First-principles data

N12 run on LiAgGa₂Se₄ [I4̄] finished: energy of formation = -0.63 eV per atom
GGA-PBEsol run on BaIrSnO₆ [P312] (remark: not the ground state) finished: volume = 15.6 Å³ per atom
LDA run on Pb₂LaS₃ [P3̄m1] finished: density of states within about 0.2 eV of the Fermi level = 0.603 states/eV per atom
RPA@r²SCAN run on Hf₂Au₂InGa [P4̄m2] finished: energy of mixing from HfAuIn and HfAuGa in the F-43m structure = 15.86 meV/atom